Calculated properties

a-LaZrOx (La:Zr = 58:42) by r²SCAN+rVV10 (remark: a learned potential made the glass) → density 5.915 g/cm3, Young's modulus E 97.9 GPa, average coordination number of the cations 6.50, average distance between bonded atoms 2.332 Å, formation energy per atom -3.72 eV per atom
Fe–Y–Si–B metallic glass (56 at.% Fe, 11 at.% Y, 9 at.% Si and 24 at.% B) by DFT (r2SCAN) (remark: a learned potential made the glass) → density 6.212 g/cm3, average coordination number Z 11.3, average distance between bonded atoms 2.543 Å, formation energy per atom -0.0932 eV per atom
amorphous Si71P15Al14 oxide by r²SCAN+rVV10 (remark: a learned potential made the glass) → density 2.329 g/cm3, Young's modulus E 70.4 GPa, average coordination number of the cations 4.03, average distance between bonded atoms 1.626 Å, formation energy per atom -2.88 eV per atom
a-Ge–Sb–Te (13 at.% Ge, 9 at.% Sb and 78 at.% Te) by r²SCAN+rVV10 (remark: a learned potential made the glass) → density 5.610 g/cm3, Young's modulus E 19.6 GPa, average coordination number Z 2.53, average distance between bonded atoms 2.789 Å, formation energy per atom 0.0710 eV per atom
amorphous Hf85Ba15 oxide by r²SCAN+rVV10 (remark: a learned potential made the glass) → density 8.603 g/cm3, Young's modulus E 117 GPa, average coordination number of the cations 6.54, average distance between bonded atoms 2.245 Å, formation energy per atom -3.68 eV per atom
a-HfAlSiOx (Hf:Al:Si = 74:19:7) by r²SCAN+rVV10 (remark: a learned potential made the glass) → density 8.178 g/cm3, Young's modulus E 153 GPa, average coordination number of the cations 5.94, average distance between bonded atoms 2.047 Å, formation energy per atom -3.58 eV per atom
amorphous Hf59Al24Sc17 oxide by r²SCAN+rVV10 (remark: a learned potential made the glass) → density 7.454 g/cm3, Young's modulus E 152 GPa, average coordination number of the cations 6.03, average distance between bonded atoms 2.059 Å, formation energy per atom -3.63 eV per atom
amorphous Ge21Te79 by r²SCAN+rVV10 (remark: a learned potential made the glass) → density 5.487 g/cm3, Young's modulus E 20.0 GPa, average coordination number Z 2.56, average distance between bonded atoms 2.719 Å, formation energy per atom 0.0829 eV per atom